We ran HSE06 on Ni5Sb4O15 (P3c1) and found that its computed lowest direct bandgap is 2.15 eV, its volumetric mass density is 6.70 g cm⁻³ and its energy relative to competing phases is 50 meV atom⁻¹. We ran r²SCAN+rVV10 on the (111) surface of Ca2Ir (Fm-3m) and found that its vacuum work function is 2.7 eV.